Within DFT (PBE), Ge2Ti2Te5 (P-3m1) is found to have an electronic density of states near the Fermi level (within about 0.2 eV) of 0.714 states/eV per atom.
Within DFT-LDA, Heusler MnCo2Si is found to have an electronic density of states near the Fermi level (within about 0.2 eV) of 0.288 states/eV per atom, an average Fermi velocity of 5.389 10⁵ m/s, an electron spin polarization in an energy window around EF of 97.24 % and a largest on-site spin moment of 3.140 μ_B. Experiment gives it an ordered moment of 3.57 μB (Heusler, for Mn).
Within DFT (PBE), NiCoAl2 (P4/mmm) is found to have an electronic density of states near the Fermi level (within about 0.2 eV) of 0.462 states/eV per atom, an average Fermi velocity of 4.883 10⁵ m/s, an electron spin polarization in an energy window around EF of 19.28 % and a largest on-site spin moment of 0.520 μ_B.
SnSi3CGe3 (Pmm2) (-2.4% biaxial strain in the (001) plane) was studied in GFN1-xTB (tight binding), where its electronic density of states near the Fermi level (within about 0.2 eV) equals 0.128 states/eV per atom, its energy difference ΔE with respect to the unstrained lattice equals 10.13 meV per atom and its mean in-plane stress (negative in compression) equals -3.388 GPa.